Calculated properties

Task: estimate the r²SCAN+rVV10 shifted to the HSE06 gap result for Ag3AsF8 in C222, #21.
Answer: direct optical absorption onset E_onset at 1 μm⁻¹ 3.32 eV, theoretical absorption onset relative to the band gap 0.20 eV, direct optical absorption onset E_onset at 10 μm⁻¹ 5.46 eV, direct-transition absorption coefficient α(589 nm) 0.00 per μm and ideal PCE at 0.5 μm absorber thickness (direct transitions only) 2.2 %

Q: What does r²SCAN shifted to the HSE06 gap + SOC give for TiPbO3 in R-3, #148?
A: The refractive index n (λ → ∞) is 2.21, the high-frequency dielectric constant ε∞ is 4.86, the n(589 nm) is 2.30, the long-wavelength refractive-index anisotropy is 0.088, the refractive-index anisotropy at 589 nm is 0.098 and the constringence is 16.
Measurements on TiPbO3 (P4mm) find an electronic permittivity of 7 (300 K). Measurements on TiPbO3 (tetragonal, P4mm) find a refractive index of 2.75 (at 589 nm).

Q: What does r²SCAN give for PrErCu2O2S2 in P4mm?
A: The conduction-band density-of-states effective mass is 0.38 m₀, the effective density of states for electrons at T = 300 K is 5.9e+18 cm⁻³, the splitting between the lowest and second-lowest conduction bands is 0.60 eV, the effective mass of holes is 1.3 m₀, the hole density-of-states effective mass is 2.8 m₀ and the valence-band effective DOS at 300 K is 1.2e+20 cm⁻³.

Task: estimate the r²SCAN result for Zn2La2Ca in P4/mbm, #127.
Answer: mean Bader atomic volume of calcium 20.8 Å^3, mean Bader atomic volume of lanthanum 29.7 Å^3 and mean Bader atomic volume of zinc 33.3 Å^3

Q: What does r²SCAN+U+rVV10 give for Mo2OCl8 in C2/m, #12?
A: The magnetisation μ0M is 0.082 T.

Task: estimate the r²SCAN result for PtCo6Fe in C2/m, #12.
Answer: Fe 3d electron count per atom (filled states) 6.7, normalized first moment of the occupied Fe 3d projected density of states about EF -3.02 eV, Co 3d electron count per atom (filled states) 7.7, normalized first moment of the occupied Co 3d projected density of states about EF -2.84 eV, Pt 5d electron count per atom (filled states) 9.0 and normalized first moment of the occupied Pt 5d projected density of states about EF -4.34 eV

Task: estimate the r²SCAN result for AlCuYb in P-62m, #189.
Answer: real permittivity ε′ at 633 nm -6.7 and ε2 at 633 nm 16

Task: estimate the r²SCAN result for AlTi2Zr in Cmcm, #63.
Answer: bulk modulus K 103 GPa

Task: estimate the r²SCAN+rVV10 result for CsNaCdCl4 in P21/m.
Answer: CBM effective mass 0.54 m₀

Q: What does r²SCAN give for Ir3CoLa2P4 in P-4m2, #115?
A: The La 5d electron count per atom (filled states) is 2.3, the normalized first moment of the occupied La 5d projected density of states about EF is -3.21 eV, the La 4f electron count per atom (filled states) is 0.2, the normalized first moment of the occupied La 4f projected density of states about EF is -2.09 eV, the Co 3d electron count per atom (filled states) is 7.9 and the normalized first moment of the occupied Co 3d projected density of states about EF is -2.06 eV.

Task: estimate the r²SCAN result for Y3Ge2S in Immm, #71.
Answer: real permittivity ε′ at 633 nm 1.3 and ε2 at 633 nm 9.2

Task: estimate the r²SCAN+rVV10 result for C6H16F2N4O2 in P1.
Answer: C24 0.6 GPa, C25 -0.8 GPa, C26 0.7 GPa, C34 -0.3 GPa, C35 -5.3 GPa and C36 0.6 GPa